Simulation summary

| crystal | system | method | remark | result |
|---|---|---|---|---|
| the reaction C2H5* → CH3* + CH2* on Ru(0001) | - | harmonic transition-state theory on optB88-vdW//rev-vdW-DF2 | the same calculation in rev-vdW-DF2 missed its lab check on barriers | log10(k_f/s⁻¹) at 200 °C 3.8; log10(k_f/s⁻¹) at 300 °C 5.5; log10(k_f/s⁻¹) at 400 °C 6.7; 300 °C reverse rate constant per site at unit coverages, log10(k/s⁻¹) 2.2 |
| InGaZnO₄ (amorphous, low density, 5.53 g/cm³) | O atom (bonded to 1 Ga and 2 Zn; to 1 Ga and 3 Zn without the defect; 2.79 Å from the defect) at an O vacancy holding one H (charge -1; as H on metal; the missing O was bonded to 1 Ga and 3 Zn; nearest metals Zn at 2.0 Å, Ga at 2.2 Å, Zn at 2.5 Å, Zn at 2.5 Å and Zn at 2.7 Å) | LAK on r2SCAN geometries | such values missed their lab check; a learned potential made the glass; it may ionize in a larger cell; metals trap two of the electrons, and in HSE06 such forms are almost never as stable as charge +1 | C_Q (e²qQ/h) of ¹⁷O 3.60 MHz |
| organosilicate glass (SiCOH) with one methyl group to three Si (modelled as Si30C10O55H30) | reaction Si-CH3 + NH3 → Si-NH2 + CH4 of one molecule with one Si-CH3 bond, at one 1.83 Å bond picked for a low product, with the attacked Si bonded to 3 O and 1 C, and the leaving C to 3 H and 1 Si at angles of 109°, 112° and 113° to the bond | r2SCAN+rVV10 | the glass is a bond-switching model | ΔE_ZPE (free gas + empty glass → pre-reactive complex) 0.14 eV; zero-point energy (ZPE) contribution to the transition state energy, referenced to the isolated molecule and the empty glass -0.07 eV; ZPE-corrected minus uncorrected reaction energy (relative to the free gas and the empty glass, by-product released to the gas phase) -0.01 eV |
| atomic F on Br/Si(100)-(2×1) with a single Br bonded to every dimer atom | 0.85/nm² coverage | RPBE-D3//r2SCAN+rVV10 | not checked against measurements; a bond of the surface opens | E_slab+ads − E_slab − E_ads,free -3.37 eV; E(adsorbate/surface) − E(surface) − ½E(F₂) -2.39 eV |
| gas-phase reaction Al(C2H5)2Cl → Al(C2H5)Cl + C2H5 | - | CCSD(T)//PBE0-D3(BJ) | not checked against measurements | molar reaction enthalpy at 298 K 321.4 kJ/mol |
| Cl adatom on Si-terminated tetragonal MoSi₂(112) at an initial O coverage of 14.5 nm⁻² | 1.24 nm² of surface per periodic cell | rev-vdW-DF2 | the surface itself rearranges; the layer rearranges into a higher form than its reference, and a lower one may exist; the layer has a lower arrangement that the search missed; may include a further rebuilding of the surface | minimum bond length from adsorbed-species chlorine to surface silicon 2.01 angstrom |
| gas-phase dissociation AlCl3(NHMe2) → AlCl3 + HNMe2 | - | B2GP-PLYP-D3(BJ)//ωB97X-D3(BJ) | not checked against measurements | bond strength (BDE, 0 K) 1.90 eV |
| CH₂NC* dissociation into CH₂* and CN* on the Al/Ir-terminated IrAl(110) surface | - | RPBE//rev-vdW-DF2 | - | transition-state energy relative to the adsorbed reactant 0.40 eV |
| an isolated pair of neutral Be and Br atoms | lowest electronic state found, positive if the Br end is positive | scalar-relativistic r2SCAN | - | dipole moment at R = 0.1 Å 1.26 D; dipole moment at R = 0.125 Å 0.93 D; dipole moment at R = 0.15 Å 0.69 D; dipole moment at R = 0.2 Å 0.42 D; dipole moment at R = 0.25 Å 0.51 D; dipole moment at R = 0.3 Å 0.64 D |
| dissociation of adsorbed Ir(CH₂CHCH₂) into Ir* and CH₂CHCH₂* on Ir(211) | - | optB88-vdW//rev-vdW-DF2 | this method puts whole depositions too far uphill | reaction energy relative to isolated adsorbed species, without coadsorbate interactions -0.20 eV |
| the aqueous cleavage of the Si-C bond of SiF3-CH(SiH3)2 (a cluster model of SiC or SiCO) by F⁻ | 3 further explicit waters, etchant at 1 mol/L, associative path | DLPNO-CCSD(T)/CBS//B3LYP-D4 plus ωB97M-V/SMD solvation | this method missed its lab check | free energy of the pre-reaction complex with respect to the isolated reactants at 25 °C 38.9 kJ/mol; Gibbs energy of the first transition state relative to the separated reactants (Si-F forms and Si-O forms, 25 °C) 90.3 kJ/mol; free energy of the adduct intermediate relative to the isolated reactants at 25 °C 9.8 kJ/mol; ΔG(isolated reactants → transition state 2) for Si–C cleavage accompanied by H transfer at 25 °C 111.4 kJ/mol; Gibbs free energy of the product complex relative to the separated reactants at 25 °C -94.9 kJ/mol |
| methylated amorphous SiO₂ with 2.8 × 10¹⁴ Si-CH₃/cm² and 1.4 × 10¹⁴ OH/cm² (SiOCH model) | (tert-butyl)(dimethylamino)dimethylsilane adsorbed, cell footprint 1.45 nm² | transition-state theory on r2SCAN+rVV10 | not checked against measurements; one patch of a glass that a learned potential made; the slab may have a lower form | E_a(molecular desorption, 250 °C) in the Arrhenius rate law 0.76 eV; log10(A_des / s⁻¹) for molecular desorption at 250 °C 19.1; log10 k_des (k_des in s⁻¹) for desorption of the intact molecule at 150 °C 10.1; log10 k_des (k_des in s⁻¹) for desorption of the intact molecule at 250 °C 11.8; log10 k_des (k_des in s⁻¹) for desorption of the intact molecule at 350 °C 13.0 |
| SiCl₂ adsorbed on the Si-terminated C54 TiSi₂(111) surface | - | rev-vdW-DF2 | this method missed its lab check | chemisorption or physisorption energy (negative if bound) -1.96 eV; ΔE_f (vs. HCl(g), SiH₄(g), H₂(g)) -2.16 eV |
| parallel bilayer of ZrS2 on GaSe in AbbA AbC stacking | stacking sequence read from the bottom up, capital letters denote anions, lattice-matched by strain | optB86b-vdW | not checked against measurements; sensitive to the choice of valence shells | stacking energy ΔE referenced to AbbA BcA 69.79 meV per unit cell; interlayer distance between facing atomic planes 3.621 angstrom |
| the reaction Ti(NH3)Cl4* → Ti(NH2)Cl4* + H* on N/Ti-terminated TiN(100) | - | RPBE//rev-vdW-DF2 | this method puts whole depositions too far uphill | reaction energy relative to isolated adsorbed species, without coadsorbate interactions 0.87 eV |
| bond scission of adsorbed SiHF₃ that gives SiF₃* and H* on rhodium (211) | - | RPBE//rev-vdW-DF2 | not checked against measurements | reaction energy relative to isolated adsorbed species, without coadsorbate interactions -1.13 eV |
| F_O defect in a-Ga-Zn-O (Ga/Zn = 1/1) | at an O site with original Ga–O bond lengths of 1.88, 1.88 and 1.97 Å | DD-PBE0 | a learned potential made the glass; not checked against measurements; one site in one model | reaction energy for filling the oxygen vacancy with ½F₂ (charge state 0 → +1, Fermi level at the CBM, negative if favorable) -3.35 eV; reaction energy for filling the oxygen vacancy with ½F₂ (charge state +2 → +1, Fermi level at the CBM, negative if favorable) -5.35 eV |
| V_O–H complex near the Si(001)/HfO₂ interface | 0.3 Å into the amorphous HfO2 from interface 1, the upper (001) face of Si against HfO2 | HSE | one site in one model; the passivant doesn't stay bonded at the defect; the defect moves or rebonds away from this site; this method missed its lab check | isotropic 29Si hyperfine splitting constant of the atom bearing the most spin density, in the +2 charge state -206.3 MHz |
| one Au atom on free-standing monolayer h-BN with a single N vacancy | - | r2SCAN+rVV10 | this method missed its lab check | −ΔE_ads at the most stable site, relative to the free atom 3.63 eV; ΔE_TS for atom permeation, referenced to the gas-phase atom -0.17 eV; ΔE at the most stable site vs. bulk Au 0.19 eV; energy at the through-sheet saddle point with respect to bulk gold 3.65 eV; energy relative to an adatom on the pristine sheet at its deepest site -3.08 eV; energy change from an adatom on the pristine sheet to the transition state for crossing the sheet 0.38 eV |
| the gas-phase dissociation Ti(SH)2 → Ti(SH) + SH | - | CCSD(T)//ωB97X-D3(BJ) | not checked against measurements | bond strength (BDE, 0 K) 3.88 eV |
| bare RuAl (110) substrate | Al atom (bonded to O and 2 C, and to 2 Ru of the surface) of intact adsorbed AlMe2(OiPr), adsorption density 1.00 nm⁻² | r2SCAN+rVV10 | at best metastable, as a reacted form is lower | Al-O bond distance 1.84 angstrom; length of the shortest aluminum–carbon bond 1.96 angstrom; maximum Al–C bond length 2.20 angstrom; minimum Al–Ru bond distance to the substrate 2.49 angstrom; longest Al–Ru bond length to the surface 2.61 angstrom; height h above the top non-H atom of the adsorbate-free slab 2.1 angstrom |
| 0°-aligned WSe₂/WSe₂ bilayer (bottom layer AbA, top layer BcB) | biaxial strain ε = +4%, site order: bottom to top, uppercase = anion | r2SCAN+rVV10 | not checked against measurements | calculated bandgap 0.71 eV |
| baddeleyite-type HfO₂ | titanium in an interstitial position (Tiᵢ), minimum-energy configuration at every charge state | DD-r2SCAN | the spin is unsure; not checked against measurements | relaxation volume at charge +2, Fermi level at the top of the valence band 5.9 Å3; relaxation volume at charge +2, Fermi level at the bottom of the conduction band 8.4 Å3; change in formation energy per unit tensile biaxial strain in the (001) plane for charge state +2 with the Fermi level at the valence band maximum -114 meV/%; ∂E_form/∂ε for [100] uniaxial loading with free lateral relaxation, tensile strain positive, charge +2, Fermi energy at the VBM 59 meV/% |
| amorphous In-Ga-Zn oxide (In:Ga:Zn = 3:1:2) | In atom (with a share of the trapped electrons; neighbours O at 2.16, 2.16, 2.21, 2.29 and 2.29 Å; nearest metal In at 2.96 Å; 1.89 Å from the defect) at an O vacancy (charge 0; the missing O was bonded to 2 In and 1 Ga; nearest metals In at 1.7 Å, In at 1.9 Å, Ga at 2.3 Å, In at 3.3 Å and In at 3.7 Å) | r²SCAN | such values missed their lab check, which had only other elements; a learned potential made the glass; it may ionize in a larger cell | ¹¹⁵In C_Q 146 MHz; EFG asymmetry parameter η 0.12 |